Simulation summary

## Hg6SSe5 (space group P3m1)
PET-MAD-S 1.6 (machine-learned potential) results
frequency of the lowest Γ-point optical mode (negative values denote imaginary frequencies): 16.75 cm⁻¹

## C11b MoSi<sub>2</sub>
PET-MAD-S 1.6 (machine-learned potential) results
frequency of the lowest Γ-point optical mode (negative values denote imaginary frequencies): 270.0 cm⁻¹

## trigonal AlScYN<sub>3</sub> (space group P3m1)
PET-OMAD-S (machine-learned potential) results
frequency of the lowest Γ-point optical mode (negative values denote imaginary frequencies): 142.3 cm⁻¹

## hexagonal Ru<sub>7</sub>Si<sub>4</sub> (space group P-6m2)
MACE-MPA-0 (machine-learned potential) results
frequency of the lowest Γ-point optical mode (negative values denote imaginary frequencies): 55.78 cm⁻¹